Formula, Symmetry, Functional, Mean atomic volume [Å³/atom]
CoPt₂Pd, "P4/mmm, tetragonal", r2SCAN-L, 14.5
HfTiSnS₆, "R3, rhombohedral", HSE06+D3(BJ), 20.5
Ti₃Zn₂Ga, "P4/mmm, tetragonal", SCAN+rVV10, 15.0
ordered Cs₁.₅Rb₀.₅N₃Br, "P4, tetragonal", PET-OMat-S (machine-learned potential), 28.3